Simulation summary

- Cs2PdMgBr6 (I4/mmm): PBEsol directional harmonic mean hole mass ⟨1/mh*⟩⁻¹ 2.262 m₀, 50th-percentile optical transition energy 3.026 eV
- C₉H₁₁ClN₂O (P-1), at 1 GPa: SCAN+rVV10 (remark: doubtful) directional harmonic mean hole mass ⟨1/mh*⟩⁻¹ 1.707 m₀
- Ge₂H₁₂B₂N₂ (P2₁/c): r²SCAN+rVV10 (remark: doubtful) directional harmonic mean hole mass ⟨1/mh*⟩⁻¹ 2.413 m₀
- Mg₃Sn₂ZnO₆ (P4mm), at 3 GPa: r²SCAN directional harmonic mean hole mass ⟨1/mh*⟩⁻¹ 1.833 m₀
- C₁₅H₇Cl₂N₄O₂ (P2₁/c): r²SCAN+D4 (remark: doubtful: the cell isn't fully relaxed) directional harmonic mean hole mass ⟨1/mh*⟩⁻¹ 1.254 m₀
- SrCa₂N₂ (P-3m1): WC directional harmonic mean hole mass ⟨1/mh*⟩⁻¹ 1.442 m₀, modulus of rigidity (Hill average) 33.82 GPa, polycrystalline Young's modulus (Hill) 87.57 GPa, stiffness matrix element C11 133.7 GPa, stiffness matrix element C12 53.83 GPa
- CaSnO3 (R-3), -3% biaxial strain in the (0001) plane: PBEsol (remark: doubtful) directional harmonic mean hole mass ⟨1/mh*⟩⁻¹ 2.376 m₀
- BiNbO4 (P-1), +0.5% biaxial strain in the (010) plane: r²SCAN directional harmonic mean hole mass ⟨1/mh*⟩⁻¹ 1.400 m₀, strain energy 0.245 meV/atom, average of the two in-plane principal stresses (tension taken as positive) 0.900 GPa
- potassium hexaiodotellurate (I4/m), fixed K₂TeAt₆ cell: PBEsol directional harmonic mean hole mass ⟨1/mh*⟩⁻¹ 0.653 m₀
- YScCu₂O₂Se₂ (P4mm): r²SCAN (remark: doubtful) directional harmonic mean hole mass ⟨1/mh*⟩⁻¹ 0.638 m₀
- SnCl2F (I4/mmm), at 2 GPa: MVS (remark: doubtful) directional harmonic mean hole mass ⟨1/mh*⟩⁻¹ 0.522 m₀
- zinc gallate spinel, +1.6% uniaxial deformation along [001], cell otherwise fixed: PBEsol (remark: doubtful) directional harmonic mean hole mass ⟨1/mh*⟩⁻¹ 1.622 m₀
- C18H4Cl4As4S4 (P-1), -3% uniaxial strain along [001]: r²SCAN+D3(BJ) (remark: doubtful) directional harmonic mean hole mass ⟨1/mh*⟩⁻¹ 2.421 m₀
- Cu₂Bi₂O₂SSe (P4mm): LDA directional harmonic mean hole mass ⟨1/mh*⟩⁻¹ 0.530 m₀
- Li₂CdTe₂ (P2₁/m): r²SCAN (remark: doubtful) directional harmonic mean hole mass ⟨1/mh*⟩⁻¹ 0.492 m₀
- C₂H₆Cl₅TaTe (Cmc2₁): rVV10 directional harmonic mean hole mass ⟨1/mh*⟩⁻¹ 1.538 m₀
- Al₆Ge₅ (R-3c): LMBJ directional harmonic mean hole mass ⟨1/mh*⟩⁻¹ 0.326 m₀
- silica (Cc), +3% [010]/[001] shear strain: GLLB-SC (remark: doubtful) directional harmonic mean hole mass ⟨1/mh*⟩⁻¹ 2.565 m₀
- IBr3 (P-1), at 4 GPa: LDA directional harmonic mean hole mass ⟨1/mh*⟩⁻¹ 1.657 m₀
- boron nitride (P-6m2), under uniaxial strain of +3% in the [1-100] direction: GFN1-xTB (tight binding) (remark: doubtful) directional harmonic mean hole mass ⟨1/mh*⟩⁻¹ 1.879 m₀
- C7H4Br2S (P21/m): rVV10 (remark: doubtful) directional harmonic mean hole mass ⟨1/mh*⟩⁻¹ 3.191 m₀
- CsNaCd₂P₂ (P4mm): r²SCAN directional harmonic mean hole mass ⟨1/mh*⟩⁻¹ 0.518 m₀
- indium vanadate-V, (100) biaxial strain, ε = +1%: optB88-vdW directional harmonic mean hole mass ⟨1/mh*⟩⁻¹ 1.168 m₀
- C₄Cl₆Ge₂O₄Ru (P2₁/c), at 2 GPa: optB88-vdW (remark: doubtful) directional harmonic mean hole mass ⟨1/mh*⟩⁻¹ 3.636 m₀